r²SCAN gives Zn2(BO3)(OH) (P21) a bulk modulus of 29 GPa. G0W0 from r2SCAN, before the exciton gives MgHfO3 (R-3) a calculated band gap by G0W0, before the exciton of 7.63 eV. r²SCAN predicts that K2Mg3SiP4 (C222) has a bulk modulus of 28 GPa. r2SCAN+U predicts that AgVO2(SeO3) (Pbcm) has a calculated least direct gap of 0.85 eV.